| Compound | System | Functional | Remark | O K-edge XAS peak cross-section (1st of 2 peaks) [Mb] | O K-edge absorption cross section at the 2nd of 2 peaks [Mb] |
|---|---|---|---|---|---|
| amorphous form of InGaZnO4 | O atom (neighbours Ga at 1.84 Å (which has 5 O), Ga at 1.85 Å (4 O), Zn at 1.91 Å (4 O)), defect-free, quenched sample 7, 1 eV broadening, energy scale calibrated to ZnO's measured peak | r²SCAN with a full core hole | not checked against measurements; a learned potential made the glass | 1.36 | 1.21 |